Simulation summary

According to DFT (PBE), Ca2Pd9B5 (P3m1) has a volume of 15 Å³/atom.
According to r²SCAN+U, Mn$_{2}$CrO$_{6}$ (Cm, No. 8) has a volume of 10 Å³/atom.